First-principles data

Calculations on a surface Al atom (bonded to 3 Al, and to 2 Cl and W of the adsorbate; 1.4 Å above the adsorbate-free surface's top heavy atom; one of 2 alike) beside the adsorbed product of the step WCl4* → WCl3* + Cl* (earlier: WCl5 dissociates at its bond to Cl) on bare Al(111) slab (areal coverage of 0.91 per square nanometer) with r²SCAN ΔSCF on r²SCAN+rVV10 geometries (remark: its lab check passed, but had no case like this; the product may have lower forms) yield an Al 2p3/2 binding energy (referenced to the Fermi level, calibrated to one measured line) of 73.30 eV, an aluminum 2p3/2 core-electron binding energy shift (ΔCEBE) from the same level in the substrate of 0.65 eV, an initial-state term of ΔE_B(Al 2p3/2) relative to the substrate line of 0.35 eV and a final-state (screening) contribution to the Al 2p3/2 binding energy shift from the substrate line of 0.30 eV. Calculations on a surface Al atom (bonded to 3 N, and to C of the adsorbate; 1.7 Å below the adsorbate-free surface's top heavy atom) beside intact adsorbed AlMe2Cl on AlN (0001) face with adsorbed fluorine (F/top-layer Al atomic ratio = 0.75) (areal coverage of 1.00 per square nanometer) with HSE06 ΔSCF on r²SCAN+rVV10 geometries (remark: its lab check passed, but had no case like this; the slab has an unscreened polarization field; the slab's own field lowers the top's lines by roughly 0.55 eV against the substrate's; its calibration, in a metal, may not carry over; at best metastable, as a reacted form is lower; a bond of the surface opens) yield a binding energy E_b of the aluminum 2p3/2 level with respect to the vacuum level of the surface without adsorbates (calibrated to one measured line) of 80.09 eV. With HSE06 ΔSCF on r²SCAN+rVV10 geometries, we obtain for a surface Al atom (bonded to 4 O; 2.4 Å below the adsorbate-free surface's top heavy atom) beside intact adsorbed BCl3 on bare amorphous Al2O3 (coverage 0.90 per nm²) (remark: its lab check passed, but had no case like this; one small patch, and a learned potential made the glass; its calibration, in a metal, may not carry over; at best metastable, as a reacted form is lower; a bond of the surface opens) a binding energy E_b of the aluminum 2p3/2 level with respect to the vacuum level of the surface without adsorbates (calibrated to one measured line) of 80.19 eV. With HSE06 ΔSCF on r²SCAN+rVV10 geometries, we obtain for an Al atom (bonded to O and 2 C, and to F of the surface) of intact adsorbed AlMe2(OiPr) on Si(100)-(2×1):F with F–Si–Si–F dimers (areal coverage of 0.85 per square nanometer) (remark: its lab check passed, but had no case like this; its calibration, in a metal, may not carry over; at best metastable, as a reacted form is lower) a binding energy E_b of the aluminum 2p3/2 level with respect to the vacuum level of the surface without adsorbates (calibrated to one measured line) of 80.33 eV. Calculations on an Al atom (in CH3Al; bonded to C, and to 4 Mo of the surface) of reacted AlMeCl2 (split into CH3Al (on Mo) and 2 × Cl (on Mo)) on bare Mo(110) slab (areal coverage of 0.89 per square nanometer) with r²SCAN ΔSCF on r²SCAN+rVV10 geometries (remark: its lab check passed, but had no case like this; its calibration, in a metal, may not carry over; other products may be lower) yield an Al 2p3/2 binding energy (referenced to the Fermi level, calibrated to one measured line) of 71.93 eV. With r²SCAN ΔSCF on r²SCAN+rVV10 geometries, we obtain for an Al atom (in CH3Al; bonded to C, and to 3 Rh of the surface) of the adsorbed product of the step AlMe2* → AlMe* + Me* (earlier: AlMe3 monomer dissociates at its bond to Me) on bare Rh(111) (coverage 1.01 per nm²) (remark: its lab check passed, but had no case like this; its calibration, in a metal, may not carry over; the product may have lower forms) an Al 2p3/2 binding energy (referenced to the Fermi level, calibrated to one measured line) of 72.14 eV. Calculations on an Al atom (in AlCl2; bonded to 2 Cl, and to 3 O of the surface) of the adsorbed product of the step O-H* + AlCl3 → O-AlCl2* + HCl on hydroxylated β-Ga2O3(010) surface with 5.8 terminal and 5.8 bridging OH groups per nm² (areal coverage of 0.73 per square nanometer) with HSE06 ΔSCF on r²SCAN+rVV10 geometries (remark: its lab check passed, but had no case like this; its calibration, in a metal, may not carry over; the product may have lower forms) yield a binding energy E_b of the aluminum 2p3/2 level with respect to the vacuum level of the surface without adsorbates (calibrated to one measured line) of 79.83 eV. Calculations on an Al atom (in C2H6Al; bonded to 2 C, and to 2 O of the surface) of the adsorbed product of the step O-H* + AlMe3 → O-AlMe2* + CH4 on OH- and H-passivated Ge(100)-2×1 (one of each per dimer, OH lining one side of the row and H the other) (areal coverage of 0.78 per square nanometer) with r²SCAN ΔSCF on r²SCAN+rVV10 geometries (remark: its lab check passed, but had no case like this; its calibration, in a metal, may not carry over; the product may have lower forms) yield a binding energy E_b of the aluminum 2p3/2 level with respect to the vacuum level of the surface without adsorbates (calibrated to one measured line) of 77.33 eV. Calculations on an Al atom (in C4H10AlO; bonded to O and C, and to 2 O of the surface) of the adsorbed product of the step O-H* + AlMe2(OiPr) → O-AlMe(OiPr)* + CH4 on hydroxyl-covered hexagonal La2O3(0001) bearing 10.0 OH groups per square nanometer (areal coverage of 0.83 per square nanometer) with HSE06 ΔSCF on r²SCAN+rVV10 geometries (remark: its lab check passed, but had no case like this; one of several forms of this termination; the surface is metastable, as it has a lower form; its calibration, in a metal, may not carry over; the product may have lower forms; a little less sure, as it converged slowly) yield a binding energy E_b of the aluminum 2p3/2 level with respect to the vacuum level of the surface without adsorbates (calibrated to one measured line) of 76.75 eV.